Compound  Symmetry  Theory  Remark  ΔE relative to I4/mmm [meV/atom]
Ta2O5  Pbam  PW91  doubtful: it includes the strain energy of another functional's geometry  -54.16